DFT results

Crystal & Space group & System & Theory & Remark & Result \\
\hline
Fe2Ni & I4/mmm & - & DFT-PBEsol & - & average DOS within approximately ±0.2 eV of the Fermi level 0.790 states/eV per atom; average vF 3.602 10⁵ m/s; spin polarization ratio near the Fermi energy -13.80 %; maximum atom-resolved spin moment 2.383 μB \\
Co2MnTi & Fm-3m & - & DFT (LDA) & doubtful & average DOS within approximately ±0.2 eV of the Fermi level 0.581 states/eV per atom; spin polarization ratio near the Fermi energy 6.48 % \\
Heusler Ag2InLi & - & -1% uniaxial strain parallel to [111] & DFT (LDA) & - & average DOS within approximately ±0.2 eV of the Fermi level 0.279 states/eV per atom; average vF 12.38 10⁵ m/s \\
GaGe2SbTe5 & P3m1 & - & MS2 & - & average DOS within approximately ±0.2 eV of the Fermi level 0.278 states/eV per atom \\
CuRuZn4 & P6/mmm & - & DFT-PBEsol & - & average DOS within approximately ±0.2 eV of the Fermi level 0.428 states/eV per atom \\
GeSi3VW & Amm2 & - & DFT (LDA) & - & average DOS within approximately ±0.2 eV of the Fermi level 0.340 states/eV per atom \\
NiPd & P4/nmm & - & DFT-PBE & - & average DOS within approximately ±0.2 eV of the Fermi level 1.339 states/eV per atom; average vF 2.742 10⁵ m/s; spin polarization ratio near the Fermi energy -67.52 %; maximum atom-resolved spin moment 0.826 μB \\
CoI4Ni & C2/m & +3% equibiaxial strain in (100), other strain components zero & vdW-DF-C09 & - & average DOS within approximately ±0.2 eV of the Fermi level 0.945 states/eV per atom; spin polarization ratio near the Fermi energy 24.09 %; maximum atom-resolved spin moment 1.171 μB \\